Calculated properties

An O atom (bonded to 2 Ga and 2 Zn; to 2 Ga and 1 Zn without the defect; 2.92 Å from the defect) at an O vacancy (charge +2; the missing O was bonded to 1 Ga and 2 Zn; nearest metals Zn at 2.1 Å, Ga at 2.5 Å, Zn at 2.5 Å, Ga at 2.6 Å and Ga at 3.7 Å) in amorphous Ga-Zn oxide (Ga:Zn = 1:2) was studied in r2SCAN meta-GGA (remark: not checked against measurements; a learned potential made the glass; without the cell's charged background, about 0.2 eV higher per unit of positive charge; with the core hole its sign may differ), where its initial-state O 1s binding-energy shift (relative to its element's mean in the defect-free film) equals 0.71 eV and its initial-state O 1s binding-energy shift (relative to the same atom without the defect) equals 0.42 eV.
An O atom (bonded to 1 Ga and 2 Zn; 3.81 Å from the defect) at interstitial H (charge +1; as a hydroxyl; nearest metals Ga at 2.5 Å, In at 2.7 Å, In at 2.7 Å, In at 2.8 Å and Zn at 3.1 Å) in InGaZnO4 (amorphous, low density, 5.53 g/cm³) was studied in r2SCAN meta-GGA (remark: not checked against measurements; a learned potential made the glass; without the cell's charged background, about 0.2 eV higher per unit of positive charge; with the core hole its sign may differ), where its initial-state O 1s binding-energy shift (relative to its element's mean in the defect-free film) equals 0.03 eV and its initial-state O 1s binding-energy shift (relative to the same atom without the defect) equals 0.09 eV.
An O atom (bonded to 2 In and 1 Ga; 2.58 Å from the defect) at interstitial H (charge +1; as a hydroxyl; nearest metals Ga at 2.4 Å, Ga at 2.5 Å, In at 2.5 Å, In at 2.6 Å and Ga at 3.1 Å) in a-In-Ga-O (cation ratio In:Ga = 1:1) was studied in r2SCAN meta-GGA (remark: not checked against measurements; a learned potential made the glass; without the cell's charged background, about 0.2 eV higher per unit of positive charge; with the core hole its sign may differ), where its initial-state O 1s binding-energy shift (relative to its element's mean in the defect-free film) equals -0.08 eV and its initial-state O 1s binding-energy shift (relative to the same atom without the defect) equals 0.09 eV.
Within r2SCAN meta-GGA, an O atom (bonded to 1 In and 3 Zn; 3.35 Å from the defect) at an O vacancy (charge 0; the missing O was bonded to 2 In and 3 Zn; nearest metals Zn at 1.7 Å, In at 2.0 Å, Zn at 2.2 Å, Zn at 2.6 Å and In at 2.6 Å) in amorphous In-Zn oxide (In:Zn = 1:1) (remark: not checked against measurements; a learned potential made the glass; with the core hole its sign may differ) is found to have an initial-state O 1s binding-energy shift (relative to its element's mean in the defect-free film) of -0.01 eV and an initial-state O 1s binding-energy shift (relative to the same atom without the defect) of 0.15 eV.
An O atom (bonded to 4 Zn; 3.84 Å from the defect) at interstitial H (charge +1; as a hydroxyl; nearest metals Zn at 2.3 Å, In at 2.7 Å, Zn at 2.7 Å, Zn at 2.8 Å and In at 2.8 Å) in a-In-Zn-O (cation ratio In:Zn = 1:3) was studied in r2SCAN meta-GGA (remark: not checked against measurements; a learned potential made the glass; without the cell's charged background, about 0.2 eV higher per unit of positive charge; with the core hole its sign may differ), where its initial-state O 1s binding-energy shift (relative to its element's mean in the defect-free film) equals -0.06 eV and its initial-state O 1s binding-energy shift (relative to the same atom without the defect) equals 0.35 eV.
An O atom (bonded to 1 In and 3 Ga; 2.83 Å from the defect) at an O vacancy holding one H (charge +1; as H on metal; the missing O was bonded to 1 In and 2 Ga; nearest metals Ga at 1.8 Å, In at 1.9 Å, Ga at 2.2 Å, Ga at 3.6 Å and Ga at 3.7 Å) in amorphous In-Ga-Zn oxide (In:Ga:Zn = 1:2:1) was studied in r2SCAN meta-GGA (remark: not checked against measurements; a learned potential made the glass; includes a lasting rearrangement of the glass; without the cell's charged background, about 0.2 eV higher per unit of positive charge; with the core hole its sign may differ), where its initial-state O 1s binding-energy shift (relative to its element's mean in the defect-free film) equals -0.10 eV and its initial-state O 1s binding-energy shift (relative to the same atom without the defect) equals -0.06 eV.
Within r2SCAN meta-GGA, an O atom (bonded to 2 In, 1 Ga and 1 Zn; to 1 In, 1 Ga and 1 Zn without the defect; 2.70 Å from the defect) at interstitial H (charge -1; as H on metal; nearest metals In at 1.7 Å, In at 2.0 Å, Ga at 2.6 Å, Ga at 2.7 Å and Ga at 3.5 Å) in a-In–Ga–Zn–O with cation ratio In:Ga:Zn = 3:2:1 (remark: not checked against measurements; a learned potential made the glass; usually not the lowest form at this charge; without the cell's charged background, about 0.2 eV higher per unit of positive charge; with the core hole its sign may differ) is found to have an initial-state O 1s binding-energy shift (relative to its element's mean in the defect-free film) of -0.05 eV and an initial-state O 1s binding-energy shift (relative to the same atom without the defect) of 0.11 eV.
Within r2SCAN meta-GGA, an O atom (bonded to 2 In and 1 Ga; 3.99 Å from the defect) at an O vacancy holding one H (charge -1; as H on metal; the missing O was bonded to 2 In and 1 Ga; nearest metals In at 1.7 Å, In at 1.8 Å, In at 2.1 Å, In at 3.0 Å and In at 3.6 Å) in a-In–Ga–Zn–O with cation ratio In:Ga:Zn = 4:1:1 (remark: not checked against measurements; a learned potential made the glass; it may ionize in a larger cell; metals trap two of the electrons, and in HSE06 such forms are almost never as stable as charge +1; without the cell's charged background, about 0.2 eV higher per unit of positive charge; with the core hole its sign may differ) is found to have an initial-state O 1s binding-energy shift (relative to its element's mean in the defect-free film) of 0.17 eV and an initial-state O 1s binding-energy shift (relative to the same atom without the defect) of 0.03 eV.
Within r2SCAN meta-GGA, an O atom (bonded to 1 In, 1 Ga and 1 Zn; 3.37 Å from the defect) at an O vacancy (charge +2; the missing O was bonded to 2 In, 1 Ga and 1 Zn; nearest metals In at 2.4 Å, In at 2.5 Å, Zn at 2.6 Å, Ga at 2.8 Å and Zn at 2.9 Å) in amorphous In-Ga-Zn oxide (In:Ga:Zn = 2:1:3) (remark: not checked against measurements; a learned potential made the glass; without the cell's charged background, about 0.2 eV higher per unit of positive charge; with the core hole its sign may differ) is found to have an initial-state O 1s binding-energy shift (relative to its element's mean in the defect-free film) of -0.15 eV and an initial-state O 1s binding-energy shift (relative to the same atom without the defect) of 0.17 eV.
An O atom (bonded to 3 In and 1 Zn; 3.04 Å from the defect) at interstitial H (charge -1; as a hydroxyl; nearest metals In at 2.7 Å, In at 2.8 Å, In at 2.9 Å, In at 3.0 Å and Zn at 3.1 Å) in a-In–Ga–Zn–O with cation ratio In:Ga:Zn = 3:1:1 was studied in r2SCAN meta-GGA (remark: not checked against measurements; a learned potential made the glass; metals trap two of the electrons, and in HSE06 such forms are almost never as stable as charge +1; includes a lasting rearrangement of the glass; without the cell's charged background, about 0.2 eV higher per unit of positive charge; with the core hole its sign may differ), where its initial-state O 1s binding-energy shift (relative to its element's mean in the defect-free film) equals -0.09 eV and its initial-state O 1s binding-energy shift (relative to the same atom without the defect) equals -0.06 eV.
An O atom (bonded to 3 In and 1 Zn; 3.24 Å from the defect) at an O vacancy holding one H (charge +1; as H on metal; the missing O was bonded to 3 In and 1 Zn; nearest metals In at 1.9 Å, In at 2.5 Å, Zn at 2.6 Å, In at 2.7 Å and In at 3.3 Å) in amorphous In-Ga-Zn oxide (In:Ga:Zn = 2:1:1) was studied in r2SCAN meta-GGA (remark: not checked against measurements; a learned potential made the glass; includes a lasting rearrangement of the glass; without the cell's charged background, about 0.2 eV higher per unit of positive charge; with the core hole its sign may differ), where its initial-state O 1s binding-energy shift (relative to its element's mean in the defect-free film) equals 0.01 eV and its initial-state O 1s binding-energy shift (relative to the same atom without the defect) equals -0.10 eV.
Within r2SCAN meta-GGA, an O atom (neighbours Zn at 1.92 Å (which has 4 O), Ga at 1.94 Å (5 O), In at 2.19 Å (5 O), In at 2.35 Å (6 O); 3.21 Å from the defect) at an O vacancy (charge +2; the missing O was bonded to 1 Ga and 2 Zn; nearest metals Zn at 2.4 Å, Ga at 2.5 Å, Zn at 2.7 Å, Zn at 3.0 Å and Zn at 3.4 Å) in a-In–Ga–Zn–O with cation ratio In:Ga:Zn = 5:1:3 (remark: not checked against measurements; a learned potential made the glass; includes a lasting rearrangement of the glass; without the cell's charged background, about 0.2 eV higher per unit of positive charge; with the core hole its sign may differ) is found to have an initial-state O 1s binding-energy shift (relative to its element's mean in the defect-free film) of 0.25 eV and an initial-state O 1s binding-energy shift (relative to the same atom without the defect) of -0.54 eV.
Within r2SCAN meta-GGA, an O atom (bonded to 1 In and 2 Ga; 2.73 Å from the defect) at an O vacancy holding one H (charge +1; as H on metal; the missing O was bonded to 1 In, 1 Ga and 2 Zn; nearest metals Zn at 1.9 Å, Ga at 1.9 Å, In at 2.2 Å, Zn at 2.4 Å and In at 3.4 Å) in a-In–Ga–Zn–O with cation ratio In:Ga:Zn = 1:1:2 (remark: not checked against measurements; a learned potential made the glass; without the cell's charged background, about 0.2 eV higher per unit of positive charge; with the core hole its sign may differ) is found to have an initial-state O 1s binding-energy shift (relative to its element's mean in the defect-free film) of 0.63 eV and an initial-state O 1s binding-energy shift (relative to the same atom without the defect) of 0.29 eV.
Within r2SCAN meta-GGA, an O atom (bonded to 1 In and 3 Ga; to 3 Ga without the defect; 3.65 Å from the defect) at an O vacancy holding two H (charge 0; as two H on metals; the missing O was bonded to 2 In, 1 Ga and 1 Zn; nearest metals In at 1.6 Å, Ga at 1.8 Å, Zn at 2.7 Å, In at 3.3 Å and Ga at 3.8 Å) in a-In–Ga–Zn–O with cation ratio In:Ga:Zn = 1:3:2 (remark: not checked against measurements; a learned potential made the glass; the structure isn't a minimum in HSE06; includes a lasting rearrangement of the glass; with the core hole its sign may differ) is found to have an initial-state O 1s binding-energy shift (relative to its element's mean in the defect-free film) of -0.34 eV and an initial-state O 1s binding-energy shift (relative to the same atom without the defect) of 0.41 eV.
An O atom (bonded to 1 In and 2 Ga; 2.95 Å from the defect) at interstitial H (charge -1; as H on metal; nearest metals In at 2.0 Å, In at 2.0 Å, In at 2.3 Å, Zn at 3.0 Å and Zn at 3.0 Å) in a-In–Ga–Zn–O with cation ratio In:Ga:Zn = 4:2:3 was studied in r2SCAN meta-GGA (remark: not checked against measurements; a learned potential made the glass; usually not the lowest form at this charge; includes a lasting rearrangement of the glass; without the cell's charged background, about 0.2 eV higher per unit of positive charge; with the core hole its sign may differ), where its initial-state O 1s binding-energy shift (relative to its element's mean in the defect-free film) equals 0.19 eV and its initial-state O 1s binding-energy shift (relative to the same atom without the defect) equals -0.14 eV.
An O atom (bonded to 2 In and 2 Zn; 3.28 Å from the defect) at an O vacancy (charge 0; the missing O was bonded to 3 In and 1 Zn; nearest metals In at 1.5 Å, Zn at 1.8 Å, In at 2.3 Å, In at 2.9 Å and Zn at 3.3 Å) in a-In–Ga–Zn–O with cation ratio In:Ga:Zn = 5:1:6 was studied in r2SCAN meta-GGA (remark: not checked against measurements; a learned potential made the glass; with the core hole its sign may differ), where its initial-state O 1s binding-energy shift (relative to its element's mean in the defect-free film) equals 0.23 eV and its initial-state O 1s binding-energy shift (relative to the same atom without the defect) equals -0.05 eV.